DFT results

We ran r²SCAN+U on Mn2(CO3)3 (manganese(III) carbonate) (P1, #1) and found that its single-crystal elastic constant C44 is 25.3 GPa, its single-crystal elastic constant C55 is 21.8 GPa, its single-crystal elastic constant C66 is 21.2 GPa, its single-crystal elastic constant C14 is -8.2 GPa, its single-crystal elastic constant C15 is -11.9 GPa and its single-crystal elastic constant C16 is -5.1 GPa.

When Ba2CuSi (R3m, #160) is calculated with r²SCAN+rVV10, the single-crystal elastic constant C11 is 33.5 GPa, the single-crystal elastic constant C12 is -1.6 GPa, the single-crystal elastic constant C13 is 5.0 GPa, the single-crystal elastic constant C33 is 34.5 GPa, the single-crystal elastic constant C44 is 1.0 GPa and the single-crystal elastic constant C14 is 0.8 GPa.

When Cu15Si4 (I-43d, #220) is calculated with r²SCAN, the single-crystal elastic constant C11 is 226 GPa, the single-crystal elastic constant C12 is 132 GPa and the single-crystal elastic constant C44 is 74.9 GPa.

We ran r²SCAN on ordered RhGe0.5Si0.5 (P2_1/m, #11) and found that its single-crystal elastic constant C44 is 101 GPa, its single-crystal elastic constant C55 is 104 GPa, its single-crystal elastic constant C66 is 94.0 GPa, its single-crystal elastic constant C15 is -7.0 GPa, its single-crystal elastic constant C25 is -2.1 GPa and its single-crystal elastic constant C35 is 9.7 GPa.